Crystal; Symmetry; Case; Method; WF [eV]
Cu2BSe3(100) slab; Cmc21; 16.4 Å thick film; r²SCAN; 5.45
Fe3N2(001) slab; Pnma; 11.0 Å thick film; r²SCAN; 4.53